Formula, Space group, System, Method, "Closest phosphorus–germanium distance, charge state -1 [Å]", "P off-site displacement, q = -1 [Å]"
Ge4Se3S, P-1, "P on S's site, an ordered alloy", r²SCAN+rVV10, 2.44, 0.15